Simulation summary

Formula; Symmetry; Theory; Result; experiment
Sr3Sn2As4; C2/c, monoclinic; r2SCAN+rVV10; "gap slope with pressure -64.8 meV/GPa; calculated gap slope with log volume 2.76 eV; calculated least direct gap slope with log volume 2.76 eV; hydrostatic bulk modulus 42.6 GPa"; -
RbAgPtF6; P312, trigonal; r²SCAN; "gap slope with pressure -31.2 meV/GPa; calculated gap slope with log volume 0.59 eV; calculated least direct gap slope with log volume 0.47 eV; hydrostatic bulk modulus 19.0 GPa"; -
K4BaSi3O9; Ama2; r²SCAN; "gap slope with pressure 98.3 meV/GPa; calculated gap slope with log volume -5.88 eV; calculated least direct gap slope with log volume -6.03 eV; hydrostatic bulk modulus 59.8 GPa"; -
SrMg2Al2N4; Cm, monoclinic; r²SCAN; "gap slope with pressure 45.6 meV/GPa; calculated gap slope with log volume -6.30 eV; calculated least direct gap slope with log volume -6.42 eV; hydrostatic bulk modulus 138 GPa"; -
Ge; P43212, tetragonal; r²SCAN; "gap slope with pressure 60.7 meV/GPa; calculated gap slope with log volume -3.73 eV; calculated least direct gap slope with log volume -3.72 eV; hydrostatic bulk modulus 61.4 GPa"; "bulk modulus 76 GPa (Ge-III, st12, pressure derivative fixed at 5, compression); Ge (Fd-3m): pressure slope of the gap 50 meV/GPa (indirect)"
SrLaAgTeS2; Cmcm, orthorhombic; r2SCAN+rVV10; "gap slope with pressure 31.1 meV/GPa; calculated gap slope with log volume -1.15 eV; calculated least direct gap slope with log volume -1.18 eV; hydrostatic bulk modulus 36.9 GPa"; -
CaTiN2; Pmmn; r²SCAN; "gap slope with pressure -20.2 meV/GPa; calculated gap slope with log volume 2.43 eV; calculated least direct gap slope with log volume 2.43 eV; hydrostatic bulk modulus 121 GPa"; -
Ba5As2O2; Ima2, orthorhombic; r2SCAN+rVV10; "gap slope with pressure 38.4 meV/GPa; calculated gap slope with log volume -1.65 eV; calculated least direct gap slope with log volume -1.63 eV; hydrostatic bulk modulus 43.0 GPa"; -
Cu5O2(AsO4)2; P-1, triclinic; r²SCAN; "gap slope with pressure -17.6 meV/GPa; calculated gap slope with log volume 1.32 eV; calculated least direct gap slope with log volume 0.49 eV; log moment slope with log volume 0.08; hydrostatic bulk modulus 74.8 GPa"; -
CoFe5(PO4)6; R3, rhombohedral; r2SCAN+U; "gap slope with pressure 25.1 meV/GPa; calculated gap slope with log volume -3.86 eV; calculated least direct gap slope with log volume -3.84 eV; log moment slope with log volume 0.04; hydrostatic bulk modulus 154 GPa"; -
Ba3Ca2Ge2N6; C2/c, monoclinic; r²SCAN; "gap slope with pressure 44.7 meV/GPa; calculated gap slope with log volume -3.25 eV; calculated least direct gap slope with log volume -2.69 eV; hydrostatic bulk modulus 72.8 GPa"; -
Be2(BO3)F; R-3c, rhombohedral; r²SCAN; "gap slope with pressure 18.1 meV/GPa; calculated gap slope with log volume -2.19 eV; calculated least direct gap slope with log volume -2.19 eV; hydrostatic bulk modulus 121 GPa"; -
SrRhH5; Pbcm, orthorhombic; r²SCAN; "gap slope with pressure -23.0 meV/GPa; calculated gap slope with log volume 1.26 eV; calculated least direct gap slope with log volume 1.09 eV; hydrostatic bulk modulus 55.0 GPa"; -
C3H11ClNOP; P-1, triclinic; r2SCAN+rVV10; "gap slope with pressure 192 meV/GPa; calculated gap slope with log volume -2.80 eV; calculated least direct gap slope with log volume -3.38 eV; hydrostatic bulk modulus 14.6 GPa"; -
Cs2Ti2S9; R3; r2SCAN+rVV10; "gap slope with pressure -47.6 meV/GPa; calculated gap slope with log volume 0.85 eV; calculated least direct gap slope with log volume 0.76 eV; hydrostatic bulk modulus 17.9 GPa"; -
LiMnPO4; Pnma, orthorhombic; r2SCAN+U; "gap slope with pressure 6.3 meV/GPa; calculated gap slope with log volume -0.57 eV; calculated least direct gap slope with log volume -0.40 eV; log moment slope with log volume 0.05; hydrostatic bulk modulus 91.3 GPa"; -